First-principles data

## Ga4BPAs4 (space group Imm2), +2% biaxial strain in the (100) plane, other dimensions held
BLYP results
calculated band gap: 0.00 eV

## TiSe2 (space group Pa-3)
HSE06+D3(BJ) results
density of states within about 0.4 eV of the Fermi level: 0.410 states/eV per atom